Ba3HfZr2O9 (P4/mmm); DFT-PBEsol; formation energy -3.46 eV/atom
Pb2ZrTiO6 (P4mm), +2.4% equibiaxial strain in (001); DFT-PBEsol; calculated direct gap Eg,dir 1.833 eV